- MoAg (space group Pm-3m): PBEsol (remark: doubtful: it includes the strain energy of another functional's geometry) energy relative to the Cmmm structure 464.6 meV/atom
- WMn (space group Pm-3m): PW91 (remark: not the ground state; doubtful: it includes the strain energy of another functional's geometry) energy relative to the Cmmm structure 4.57 meV/atom
- BiPb (space group P-6m2): PET-OMAD-S (machine-learned potential) energy relative to the Cmmm structure 13.91 meV/atom
- AgCo (space group R-3m): MACE-MPA-0 (machine-learned potential) energy relative to the Cmmm structure -44.22 meV/atom
- B2 CoFe (space group Pm-3m): EAM (force field) energy relative to the Cmmm structure 7.65 meV/atom
- BiO4Ta (space group I41/a): PBE energy relative to the Cmmm structure -100.0 meV/atom
- O6PbSrZr2 (space group P4/mmm): LDA energy relative to the Cmmm structure 41.14 meV/atom
- Ta2O5 (space group Cmmm), started as P2/m: PBE energy relative to the Cmmm structure 0.00 meV/atom
- GaAl (space group Pm-3m): PET-OMAD-S (machine-learned potential) energy relative to the Cmmm structure 54.07 meV/atom
- MoTi (space group R-3m): r2SCAN (remark: doubtful: it includes the strain energy of another functional's geometry) energy relative to the Cmmm structure 282.2 meV/atom
- AsO4Ta (space group Cmmm), initialized in the P-1 phase: RPBE (remark: doubtful: it includes the strain energy of another functional's geometry) energy relative to the Cmmm structure 0.01 meV/atom
- AgNb (space group R-3m): PET-OMAD-S (machine-learned potential) energy relative to the Cmmm structure 27.54 meV/atom
- CoCu (space group Pm-3m): PBE (remark: doubtful: it includes the strain energy of another functional's geometry) energy relative to the Cmmm structure 86.64 meV/atom
- MoMn (space group R-3m): MACE-MPA-0 (machine-learned potential) (remark: not the ground state) energy relative to the Cmmm structure 212.7 meV/atom
- AgW (space group Pm-3m): PET-OMat-S (machine-learned potential) energy relative to the Cmmm structure 526.3 meV/atom
- VW (space group R-3m): PW91 (remark: doubtful: it includes the strain energy of another functional's geometry) energy relative to the Cmmm structure 355.9 meV/atom